compound	space group	system	functional	remark	result
ordered Hf<sub>0.5</sub>Zr<sub>0.5</sub>O<sub>2</sub>	Pc	titanium-on-hafnium substitution, polar orthorhombic phase, Hf and Zr in alternate (001) planes, charge +1, spin 1/2, about C1 symmetry, nucleus: Zr with 7 O at 2.03 to 2.29 Å, 2.29 Å from the atom with the most spin	DD-PBE0 on HSE06 geometries	not checked against measurements; a lower, rearranged state exists	C<sub>Q</sub>(⁹¹Zr) -37.9 MHz
m-ZrO<sub>2</sub>	-	aluminum-on-zirconium substitution, charge 0, spin 1/2, about C1 symmetry, nucleus: Zr with 7 O at 2.03 to 2.34 Å, 2.34 Å from the atom with the most spin	PBEsol on HSE06 geometries	a lower, rearranged state exists	C<sub>Q</sub>(⁹¹Zr) -29.0 MHz; atomic spin population (Voronoi partitioning) -0.010 electrons